Simulation summary

formula & symmetry & method & remark & hole conductivity effective mass (directional harmonic mean) [m₀] \\
\hline
Ag1 Ga2 Na1 S4 & I4̄2m & r2SCAN+D3(BJ) & doubtful & 1.091 \\